Computed values

When the surface reaction Mo(NH2)Cl5(ads) → Mo(NH2)Cl4(ads) + Cl(ads) on the Mo/N-terminated (001) plane of β-Mo2N is calculated with RPBE//rev-vdW-DF2, the activation energy from the adsorbed reactant is 0.17 eV. When the etch step (*Ge)2(*GeCl)GeCl + MeOH(g) → (*Ge)2(*GeCl)Ge(OCH3) + HCl(g) (MeOH replacing Cl) on Ge(100)-2×1 with the dangling bond of every dimer atom saturated by one Cl (supercell cross-section 1.28 nm²) is calculated with transition-state theory on HSE06-D3(BJ)//r²SCAN+rVV10 with a ωB97M-V cluster correction (remark: r2SCAN+rVV10 missed its lab check on barriers; the products lie above the transition state; the saddle may be that of another motion), the base-10 logarithm of the reaction rate in s⁻¹ per unoccupied site, starting from the gaseous reactant at 1 Torr and 25 °C is -5.1, the base-10 logarithm of the reaction rate in s⁻¹ per unoccupied site, starting from the gaseous reactant at 1 Torr and 250 °C is -2.5, the base-10 logarithm of the reaction rate in s⁻¹ per unoccupied site, starting from the gaseous reactant at 1 Torr and 600 °C is -0.8, the log10 of the rate constant in s⁻¹ for reaction from the adsorbed state at 25 °C is 1.5, the log10 of the rate constant in s⁻¹ for reaction from the adsorbed state at 250 °C is 6.1 and the log10 of the rate constant in s⁻¹ for reaction from the adsorbed state at 600 °C is 8.5. We ran r²SCAN on Cu on Si's site in 4H-SiC (P63mc) (on the hexagonal site of Si, net spin 2 μB at charge -1 and 1 μB at charge -2) (remark: from an extrapolated curve; such barriers missed their lab check, and real ones can be far lower) and found that its height of the crossing point above the initial-state minimum in the configuration coordinate diagram, electron capture at q = -1 is 0.51 eV and its classical barrier to hole trapping by the defect in charge state -2, from configuration-coordinate curves is 2.07 eV. When the reaction HCOOH → O2CH* + H* (by O-H scission) on a-Al2O3 (7.2 OH/nm²) (simulation cell cross-section 1.11 nm²) is calculated with ωB97M-V//r²SCAN+rVV10 (remark: r2SCAN+rVV10 missed its lab check on barriers; one patch of a glass that a learned potential made; the slab has a lower form), the E_TS − E(separated reactants) is -0.98 eV. We ran r²SCAN with HSE06 band edges on strontium on the titanium site in anatase titanium dioxide (remark: a further charge may be stable) and found that its q_max (stable charge states) is 0.00 e and its minimum stable charge state is -2 e. We ran HSE06 (relaxed in HSE06) on oxygen vacancy occupied by one hydrogen atom in low-density amorphous InGaZnO4 (ρ = 5.53 g/cm³) (E_F at the conduction band edge, referenced to half the total energies of O2 and H2) (remark: a learned potential made the glass; not checked against measurements; some of its traps are shallow in r2SCAN, and may ionise in a larger cell) and found that its standard deviation of the formation energy over sites, charge state -1 is 0.47 eV. When a neutral C atom on Ge's site in clean Ge(001)-(2×1) under −3.0% biaxial strain (periodic surface cell, 1.20 nm²) is calculated with RPBE//r²SCAN+rVV10 (remark: r2SCAN+rVV10 missed its lab check; includes a rearrangement of the surface), the segregation energy from the ninth to the second atomic layer, negative if favourable is -0.39 eV. When one HF molecule on free-standing monolayer h-BN with a divacancy (dissociated and chemisorbed) is calculated with r²SCAN+rVV10 (remark: bonds of the sheet break open; one such state, which may not be the lowest), the maximum atomic displacement in the sheet is 0.38 Å and the total magnetic moment is 0.00 μB. We ran PBEsol ΔSCF on r²SCAN geometries on a defect pair of a gallium vacancy and boron on the gallium site in gallium arsenide (charge -3, atom: Ga with 4 As at 2.42 to 2.49 Å, 3.9 Å from the defect) (remark: such values missed their lab check, which had only other elements; one k-point can split like atoms by about 0.3 eV) and found that its E_B(Ga 2p) − E_B(Ga 2p, perfect crystal) is -0.78 eV. When the reaction In(OCH3)2* + CH3OH(g) → In(OCH3)3* + H* (on O) at a top In atom (originally bonded to 5 O) on clean bixbyite In2O3(111) (1.78 nm^2 surface supercell) is calculated with rev-vdW-DF2//r²SCAN+rVV10 (remark: not checked against measurements; a state may be metastable), the energy of reaction for ligand uptake is -0.67 eV. We ran transition-state theory on RPBE//r²SCAN+rVV10 on the etch step (*O)3Si(CF3) + H2O(g) → (*O)3Si(OH) + CHF3(g) (H2O replacing CF3) on hydroxylated α-cristobalite SiO2(101) (4.9 OH/nm², single silanols) (supercell cross-section 1.63 nm²) (remark: r2SCAN+rVV10 missed its lab check on barriers; a higher saddle may lie on the way) and found that its base-10 logarithm of the reaction rate in s⁻¹ per unoccupied site, starting from the gaseous reactant at 1 Torr and 25 °C is -24.1, its base-10 logarithm of the reaction rate in s⁻¹ per unoccupied site, starting from the gaseous reactant at 1 Torr and 250 °C is -13.0, its base-10 logarithm of the reaction rate in s⁻¹ per unoccupied site, starting from the gaseous reactant at 1 Torr and 600 °C is -7.0, its log10 of the rate constant in s⁻¹ for reaction from the adsorbed state at 25 °C is -17.4 and its log10 of the rate constant in s⁻¹ for reaction from the adsorbed state at 250 °C is -5.0. When the etch step HBr(g) → Br (on 1 Hf) + H (on 1 O) (HBr splitting its H-Br bond, starting over Hf and O) on pristine monoclinic HfO2(-111) (1.31 nm^2 surface supercell) is calculated with RPBE//r²SCAN+rVV10 (remark: not checked against measurements), the product energy with respect to the separated reactants is -1.31 eV. When polar orthorhombic (Pca21) HfO2 with Ti on 12.5% of the cation sites ((001) film at -2% biaxial strain, one quasi-random Hf28Ti4O64 cell, single domain, axis 1 the long one and 3 along the polarization as counted from fluorite) is calculated with r²SCAN (remark: not checked against measurements), the C44 is 96 GPa, the C55 is 99 GPa and the C66 is 150 GPa. When a defect pair of nitrogen on a lattice site and aluminum on a lattice site in silicon (global-minimum configuration found for each charge state) is calculated with HSE, the transition level ε(0/−1) measured from the VBM is 1.09 eV, the pressure coefficient of ε(0/-1) − E_V is 52 meV/GPa and the pressure coefficient of the depth of the (0/-1) charge transition level below the conduction band edge is -69 meV/GPa. When the reaction HfCp2Me2 → C12H15Hf* + H* (by C-H scission, with the H going to the surface's N; HfCp2Me2 = bis(cyclopentadienyl)dimethylhafnium) on TiN(100) (clean surface) (simulation cell cross-section 1.16 nm²) is calculated with RPBE//r²SCAN+rVV10 (remark: not checked against measurements), the ΔE, separated reactants → adsorbed products is 1.68 eV. We ran r²SCAN+rVV10 on a free-standing (101) film of 8 cation layers cut from polar orthorhombic (Pca21) Hf0.5Zr0.5O2 (polar axis c, Hf and Zr in alternate planes, with 3 H2O taken up on each face and 1 × (H⁺ taken off on the positive face and H⁺ added on the negative face) per 37 Å² cell) (remark: not checked against measurements) and found that its specific surface energy (mean of both faces, relative to the crystal and free H2O at 0 K) is -0.1 J/m^2, its energy above the monoclinic bulk (space group P21/c), with H2O referenced to the free molecule at 0 K is 12.9 meV per cation, its E(parent bulk) − E(monoclinic P21/c bulk) is 38.7 meV per cation and its total adsorption energy E_ads of H2O per cell, referenced to the clean film (negative = exothermic) is -10.553 eV. We ran detailed balance with unit sticking on r²SCAN+rVV10//rev-vdW-DF2 on SiF3N(CH3)2 surface species on an WSi2(112) slab (tetragonal, Si-terminated) (remark: the same calculation in rev-vdW-DF2 missed its lab check on binding energies) and found that its common logarithm of the desorption rate coefficient k_des in s⁻¹ at 200 °C is 8.1, its common logarithm of the desorption rate coefficient k_des in s⁻¹ at 300 °C is 9.8 and its common logarithm of the desorption rate coefficient k_des in s⁻¹ at 400 °C is 10.9. We ran LAK on r²SCAN geometries on an O atom (bonded to 4 In; 3.08 Å from the defect) at an O vacancy holding two H (charge 0; as two H on metals; the missing O was bonded to 4 In; nearest metals In at 2.1 Å, In at 2.2 Å, In at 2.7 Å, In at 3.0 Å and In at 3.5 Å) in amorphous indium-zinc oxide (2:1 In:Zn) (remark: such values missed their lab check; a learned potential made the glass; the structure isn't a minimum in HSE06) and found that its nuclear quadrupole coupling constant C_Q of ¹⁷O is -2.08 MHz. We ran ωB97M-V/SMD//B3LYP-D4 with 12 explicit outer waters on [Co(NH3)5(H2O)]2+ in water (octahedral, S = 3/2) and found that its total IAO charge on the outer water molecules is 0.21 e. We ran HSE06-D3(BJ) on r²SCAN+rVV10 geometries on one Ne atom on free-standing monolayer 1T-HfS2 with one S vacancy in the upper face (in its physisorption well on the way out below) and found that its calculated Γ–Γ electronic gap with 47 membrane atoms per supercell is 0.36 eV. We ran HSE06 ΔSCF on r²SCAN+rVV10 geometries on a surface Zr atom (bonded to 6 O, and to O of the adsorbate; 1.2 Å below the adsorbate-free surface's top heavy atom) beside reacted EtCOOH (split into C3H5O2 (on Zr) and H (on O)) on monoclinic ZrO2(-111) hydroxylated to 4.5 bridged OH groups/nm² (adsorption density 0.75 nm⁻²) (remark: its lab check passed, but had no case like this; its calibration, in a metal, may not carry over; other products may be lower; less sure for a transition metal in a compound) and found that its binding energy E_b of the zirconium 3d5/2 level with respect to the vacuum level of the surface without adsorbates (calibrated to one measured line) is 186.48 eV. We ran optB88-vdW//rev-vdW-DF2 on cyclic C(CH2CH3)CH2CH2CHCHCH adsorbed on the Ru(10-15) surface (remark: the same calculation in rev-vdW-DF2 missed its lab check on binding energies) and found that its Gibbs adsorption energy within the harmonic approximation at 200 °C and 10 Pa is -1.71 eV, its Gibbs adsorption energy within the harmonic approximation at 300 °C and 10 Pa is -1.42 eV and its Gibbs adsorption energy within the harmonic approximation at 400 °C and 10 Pa is -1.13 eV. When the monoclinic polymorph of Hf0.5Zr0.5O2 (space group P21/c) (polar-phase (101) in-plane lattice, ε_∥ = +2%, this phase in its lowest-energy epitaxial orientation, single quasirandom Hf16Zr16O64 supercell) is calculated with r²SCAN+rVV10 (remark: not checked against measurements), the mean static dielectric constant at fixed strain is 18.9, the static permittivity normal to the film (at fixed strain, with its long axis at about 45° to the film's normal, its twofold axis in the film's plane and the normal within its obtuse angle) is 21.0, the tr(ε_∞)/3 is 4.88, the lowest principal static κ at fixed strain is 16.8, the intermediate principal clamped static permittivity ε^S is 18.6 and the highest principal static k value at fixed strain is 21.5. When W–O bond cleavage in WO2(OH)-OWO2OH (WO3 cluster model) by HO2⁻ in aqueous solution with the anion's O–O bond left intact (3 additional explicit waters, etchant concentration 1 mol/L, via initial coordination of the entering group to the metal) is calculated with r²SCAN-D4/SMD//B3LYP-D4 (remark: this method missed its lab check; the vibrations don't confirm a saddle; includes the metal's uptake of water; the metal may hold too few waters; forms with a further bridge, which can be much lower, were left out), the activation free energy from the separated reactants to the first transition state (W–O bond formation) at 25 °C is -82.5 kJ mol⁻¹. When a vacancy of O in cubic Y2O3 (Ia-3) (charge +1, spin 1/2, about C1 symmetry, nucleus: Y with 5 O at 2.17 to 2.27 Å, 4.23 Å from the atom with the most spin) is calculated with HSE (remark: hardly checked against measurements for such a metal; the orbital term is left out, and may be large; the isotropic part lacks core polarization), the ⁸⁹Y HFC principal value (smallest in magnitude) is -37.1 MHz, the ⁸⁹Y hyperfine A-tensor eigenvalue of second-largest magnitude is -37.3 MHz and the largest-magnitude principal value of the ⁸⁹Y hyperfine tensor is -53.2 MHz. When ruthenium at the coincidence-lattice interface of copper (111) with the nitrogen-terminated (0001) face of WC-type TaN (one solute per 0.66 nm² of interface, lattice-matched at 4:3 surface cells with a 30° twist, mismatch strain of -0.6% and -0.6% taken up by TaN) is calculated with GGA-PBEsol (remark: the same calculation in r2SCAN missed its lab check; an idealized interface, with no sites tried inside the TaN; the fracture surfaces are metastable), the Rice-Wang change in work of separation per solute atom, solute on the TaN fracture surface (negative if embrittling) is 0.06 eV. When a near-interface As dangling bond back-bonded to three Ga atoms in HfO2/GaAs(110) (1.2 Å into the GaAs from interface 2, the lower (110) face of GaAs against HfO2, total charge +1, reaction: As-H + H in a bond of the channel → bare As + H2) is calculated with r²SCAN + transition-state theory with a kT/h prefactor (remark: one path at one site in one model; the bonds that change differ from those named; the H2 is bound to the site; a lower spin state wasn't relaxed; not checked against measurements), the log10 k_f (k_f in s⁻¹, ZPE-corrected) at 125 °C is -7.6 and the log10 k_f (k_f in s⁻¹, ZPE-corrected) at 400 °C is 1.0. When chromium grain-boundary diffusion along the CSL Σ5 (310)[001] symmetric tilt boundary in face-centred cubic gold is calculated with GGA-PBEsol (remark: the same calculation in r2SCAN missed its lab check; may depend on the cell's width; metastable, as the host can rebuild around the defect), the E_m^[001] (Cr interstitial/interstitialcy) is 0.37 eV and the E_m^[1-30] (Cr interstitial/interstitialcy) is 0.58 eV. When wz-GaN:Be,Zr with 8.33% Be and 8.33% Zr as percentages of all cation sites (stress-free, Ga40Be4Zr4N48 SQS supercell, one configuration, monodomain) is calculated with LDA (remark: not checked against measurements), the piezoelectric stress coefficient e33 is 1.11 C/m², the piezoelectric stress coefficient e31 is -0.49 C/m², the piezoelectric stress coefficient e15 is -0.31 C/m² and the thin-film piezoelectric stress constant e31,f (clamped) is -0.85 C/m². When a pair of neutral Ti and Bi atoms in vacuum (lowest state found, impact parameter b = 0, vs. E_cm) is calculated with scalar-relativistic MP2 (remark: not checked against measurements), the r_min at 300 eV is 0.902 Å, the r_min at 1000 eV is 0.655 Å and the r_min at 3000 eV is 0.4662 Å. When the gas-phase reaction SiI3N(CH3)2 → SiI3NCH3 + CH3 is calculated with a collision-limit estimate on CCSD(T)//PBE0-D3(BJ) with Lindemann falloff (remark: not checked against measurements; a structure keeps a stray imaginary mode), the lg(k_upper / s⁻¹) at 300 °C, 100 Pa of N2 is -13.5. We ran optB88-vdW//rev-vdW-DF2 on the reaction Ru(cyclo[C(CHCH3)CHCHCHCH])(EtCp)* → Ru(EtCp)* + cyclo[C(CHCH3)CHCHCHCH]* on Al-terminated RuAl(100) (remark: the same calculation in rev-vdW-DF2 missed its lab check; a bond is so stretched that an adsorbate may be little more than its pieces) and found that its activation energy from the adsorbed reactant is 0.08 eV.